r2SCAN meta-GGA predicts that ScNiSi3 (space group Cmmm) has a real part of the dielectric function at 633 nm of 6.4 and an imaginary relative permittivity (2nk) at 633 nm of 22.

r2SCAN meta-GGA gives Fe3Sn (space group I4/mmm) a real part of the dielectric function at 633 nm of -3.7 and an imaginary relative permittivity (2nk) at 633 nm of 13.

r2SCAN meta-GGA predicts that PbAlTeO6 (space group P-31c) has a real part of the dielectric function at 633 nm of 4.1 and an imaginary relative permittivity (2nk) at 633 nm of 1.2.

r2SCAN meta-GGA gives Ni3Cu (space group R-3m) a real part of the dielectric function at 633 nm of -13 and an imaginary relative permittivity (2nk) at 633 nm of 22.

r2SCAN meta-GGA predicts that ordered CaPd2As1.5P0.5 (space group P-4m2) has a real part of the dielectric function at 633 nm of -8.7 and an imaginary relative permittivity (2nk) at 633 nm of 9.3.

r2SCAN meta-GGA predicts that Nb5Al4 (space group P63/mcm) has a real part of the dielectric function at 633 nm of -0.90 and an imaginary relative permittivity (2nk) at 633 nm of 21.

r2SCAN meta-GGA predicts that ZrIrIn (space group P-62m) has a real part of the dielectric function at 633 nm of 20 and an imaginary relative permittivity (2nk) at 633 nm of 22.

r2SCAN meta-GGA gives AgZnIn3 (space group P21/m) a real part of the dielectric function at 633 nm of -33 and an imaginary relative permittivity (2nk) at 633 nm of 20.